Calculations on a dilute Se impurity in L12 MnNi3 [#221] with r2SCAN (remark: it replaces Mn; with a chemical potential of -0.81 eV for the replaced atom) yield a solution energy relative to the elemental solute of 0.25 eV.
With r2SCAN, we obtain for a dilute P impurity in Co3NiSi8 [#221] (remark: it replaces Si; with a chemical potential of -0.3 eV for the replaced atom) a solution energy relative to the elemental solute of -0.14 eV.
With r2SCAN, we obtain for a dilute V impurity in MAX-phase Ta2GaC (remark: it replaces Ta; with a chemical potential of -0.74 eV for the replaced atom) a solution energy relative to the elemental solute of -0.59 eV.
With r2SCAN, we obtain for a dilute Cu impurity in epsilon-diiron nitride (remark: it replaces Fe; with a chemical potential of -0.04 eV for the replaced atom) a solution energy relative to the elemental solute of 0.68 eV.
With r2SCAN, we obtain for a dilute Ru impurity in fcc platinum (remark: it replaces Pt) a solution energy relative to the elemental solute of -0.03 eV, an enthalpy of dissolution per solute atom at saturation of 0.05 eV, a solute misfit volume of -0.8 Å³ per solute atom, a μ_solute of 1.6 μB and a binding energy Eb of the most strongly bound adjacent solute–vacancy pair of -0.09 eV.
Calculations on dilute B on the N site in zeta-dimanganese nitride with r2SCAN (remark: with a chemical potential of -1.41 eV for the replaced atom) yield a solution energy relative to the elemental solute of 0.23 eV.
Calculations on a dilute W impurity in L12 Pt3Ag with r2SCAN (remark: it replaces Ag; with a chemical potential of -0.16 eV for the replaced atom) yield a solution energy relative to the elemental solute of -1.91 eV.
With r2SCAN, we obtain for a dilute Mg impurity in Nb3Se4 [#176] (remark: it replaces Nb; with a chemical potential of -0.83 eV for the replaced atom) a solution energy relative to the elemental solute of -0.81 eV.
With r2SCAN, we obtain for a dilute Al impurity in Ti7SiN8 [#225] (remark: it replaces Si; with a chemical potential of 0.0 eV for the replaced atom) a solution energy relative to the elemental solute of -2.73 eV.
With r2SCAN, we obtain for a dilute Cu impurity in V3Te4 [#12] (remark: it replaces V; with a chemical potential of -0.92 eV for the replaced atom) a solution energy relative to the elemental solute of 0.37 eV.
With r2SCAN, we obtain for a dilute O solute on N's site in Ti7VN8 [Fm-3m] (remark: with a chemical potential of -2.14 eV for the replaced atom) a solution energy relative to the elemental solute of -3.88 eV.
With r2SCAN, we obtain for a dilute As solute in Rh [Fm-3m] (remark: it replaces Rh) a solution energy relative to the elemental solute of -0.27 eV, an enthalpy of dissolution per solute atom at saturation of 1.30 eV, a solute misfit volume of 0.9 Å³ per solute atom and a binding energy Eb of the most strongly bound adjacent solute–vacancy pair of 0.29 eV.
Calculations on a dilute Mo impurity in niobium monoarsenide (NbAs) [#109] with r2SCAN (remark: it replaces Nb; with a chemical potential of -1.35 eV for the replaced atom) yield a solution energy relative to the elemental solute of -0.19 eV.
Calculations on a dilute Cu solute in In4Sb3As [P-43m] with r2SCAN+rVV10 (remark: it replaces In; with a chemical potential of -0.4 eV for the replaced atom) yield a solution energy relative to the elemental solute of 1.12 eV.
With r2SCAN, we obtain for a dilute Mn solute in ThRhGa [P-62m] (remark: it replaces Rh; with a chemical potential of -1.51 eV for the replaced atom) a solution energy relative to the elemental solute of 0.15 eV.
Calculations on a dilute Mg impurity in LaRh3Si2 [#74] with r2SCAN (remark: it replaces Si; with a chemical potential of -2.19 eV for the replaced atom) yield a solution energy relative to the elemental solute of -0.45 eV.
With r2SCAN, we obtain for a dilute Hf impurity in Pt2Sn3 [#194] (remark: it replaces Sn; with a chemical potential of -0.13 eV for the replaced atom) a solution energy relative to the elemental solute of -1.30 eV.
With r2SCAN, we obtain for a dilute Cu impurity in D022 titanium trialuminide (remark: it replaces Ti; with a chemical potential of -1.72 eV for the replaced atom) a solution energy relative to the elemental solute of 0.34 eV.
With r2SCAN, we obtain for a dilute Ge solute in Mo [Im-3m] (remark: it replaces Mo) a solution energy relative to the elemental solute of -0.02 eV, an enthalpy of dissolution per solute atom at saturation of 0.60 eV, a solute misfit volume of -1.7 Å³ per solute atom and a binding energy Eb of the most strongly bound adjacent solute–vacancy pair of 0.31 eV.
With r2SCAN, we obtain for a dilute As solute in C40 NbSi2 [P6222] (remark: it replaces Si; with a chemical potential of -0.3 eV for the replaced atom) a solution energy relative to the elemental solute of 0.03 eV.
With r2SCAN, we obtain for a dilute Se impurity in hexagonal tantalum heminitride [#162] (remark: it replaces Ta; with a chemical potential of -0.39 eV for the replaced atom) a solution energy relative to the elemental solute of 2.80 eV.
With r2SCAN, we obtain for a dilute Ni impurity in FeSi-type chromium monosilicide (remark: it replaces Cr; with a chemical potential of -0.15 eV for the replaced atom) a solution energy relative to the elemental solute of -0.51 eV.
Calculations on dilute B on the Si site in alpha-pentatantalum trisilicide with r2SCAN (remark: with a chemical potential of -1.54 eV for the replaced atom) yield a solution energy relative to the elemental solute of -1.67 eV.
Calculations on a dilute Si impurity in D03 Ta3W [#225] with r2SCAN (remark: it replaces Ta; with a chemical potential of -0.01 eV for the replaced atom) yield a solution energy relative to the elemental solute of -0.67 eV.
Calculations on a dilute Al solute in Y8CoIn3 [P63mc] with r2SCAN (remark: it replaces In; with a chemical potential of -1.62 eV for the replaced atom) yield a solution energy relative to the elemental solute of -1.07 eV.
With r2SCAN, we obtain for a dilute Sn impurity in Ti3W [#225] (remark: it replaces W; with a chemical potential of -0.11 eV for the replaced atom) a solution energy relative to the elemental solute of -2.08 eV.
With r2SCAN, we obtain for a dilute Mn solute in beta-ZrSi [Cmcm] (remark: it replaces Zr; with a chemical potential of -1.95 eV for the replaced atom) a solution energy relative to the elemental solute of 0.45 eV.
With r2SCAN, we obtain for a dilute Zr solute in CrGe [P213] (remark: it replaces Cr; with a chemical potential of -0.02 eV for the replaced atom) a solution energy relative to the elemental solute of -0.83 eV.
Calculations on a dilute Sr impurity in Ce3In [#221] with r2SCAN (remark: it replaces Ce; with a chemical potential of -0.15 eV for the replaced atom) yield a solution energy relative to the elemental solute of 0.62 eV.
Calculations on a dilute Co impurity in Ti8AlC4 [#87] with r2SCAN (remark: it replaces Al; with a chemical potential of -0.95 eV for the replaced atom) yield a solution energy relative to the elemental solute of 0.44 eV.
With r2SCAN, we obtain for a dilute Pd impurity in TiW7 [#229] (remark: it replaces W; with a chemical potential of -0.02 eV for the replaced atom) a solution energy relative to the elemental solute of 1.01 eV.
Calculations on a dilute Si impurity in rocksalt columbium carbide [#225] with r2SCAN (remark: it replaces Nb; with a chemical potential of -1.29 eV for the replaced atom) yield a solution energy relative to the elemental solute of 2.11 eV.